When the (111) surface of Ni6In2C (Fm-3m) (8.6 Å film) is calculated with r2SCAN+rVV10, the near-Fermi-level density of states (DOS, window half-width ≈ 0.2 eV) is 0.530 states/eV per atom.